Calculated properties

2H-WS2 in P63/mmc, P on W's site, in the growth that favours it most; r2SCAN+rVV10 with HSE06 band edges (remark: further charges may be stable); formation energy with Fermi level at valence band top (charge 0) 3.27 eV; formation energy with Fermi level at valence band top (charge -1) 3.62 eV; formation energy with Fermi level at valence band top (charge -2) 5.20 eV; formation energy with Fermi level at valence band top (charge -3) 7.29 eV
ZrO2 (zirconium oxide) in P42/nmc, #137, Ag_{i} defect, in the growth that favours it most; r2SCAN with HSE06 band edges; formation energy with Fermi level at valence band top (charge +3) -1.11 eV; formation energy with Fermi level at valence band top (charge +2) 0.43 eV
Ag2GeO3 (silver metagermanate) in P212121, #19, F_{O} defect, site 4a at 0.15 0.92 0.96, in equilibrium with the phases into which the crystal would decompose; r2SCAN with HSE06 band edges; formation energy with Fermi level at valence band top (charge +1) 0.11 eV
Sr2InTaO6 in C2/m, Co on Ta's site, in the growth that favours it most; r2SCAN with HSE06 band edges; formation energy with Fermi level at valence band top (charge +3) -0.76 eV; formation energy with Fermi level at valence band top (charge +2) -0.06 eV; formation energy with Fermi level at valence band top (charge +1) 0.68 eV